DFT results

r²SCAN0 predicts that Ca4CdSe6Sr (#12) (biaxial ε∥ = -3.6%, (010) plane) has a theoretical energy band gap of 3.8 eV.